At the hybrid DFT (HSE06) level, a germanium–hydrogen defect pair (Ge_Al–H_i) in sapphire (Al2O3) (lowest formation energy configuration for each q) (remark: not checked against measurements) shows a relaxation volume at charge -2, Fermi level at the top of the valence band of 18.7 Å3, a relaxation volume (charge state -2, electron reservoir at the CBM) of 2.2 Å3, a slope of defect formation energy vs. (001) biaxial tensile strain, charge state -2, Fermi level at VBM of -692 meV/% and a formation energy change per unit tensile strain under [100] uniaxial stress, q = -2, EF at the valence band maximum of -243 meV/%.

At the r2SCAN (VASP) level, tellurium substituting for silicon at a double Shockley-type stacking fault on (0001), (6,2) in Zhdanov notation, in SiC [#186] (polytype 4H, Zhdanov numbers along the outward normal of the Si face, net charge 0) (remark: the charge may not stay on the guest) shows a relaxation volume Ω_rel in the bulk-like region distant from the fault of 11.1 Å3.